{"compound": "ZrSnS4", "space_group": "Imma", "method": "PET-OMAD-S (machine-learned potential)", "formation enthalpy [eV per atom]": -1.0}
{"compound": "ZrSe3", "space_group": "P21/m", "method": "rev-vdW-DF2", "formation enthalpy [eV per atom]": -1.1}